Computed values

HSE06 run on CdCl4Mg [C2/m], two-dimensional structure, 1 ML finished: theoretical bandgap energy = 5.7 eV
WC run on B19 IrW(100) surface [Pmma], 6.7 Å thick film finished: theoretical bandgap energy = 0.0 eV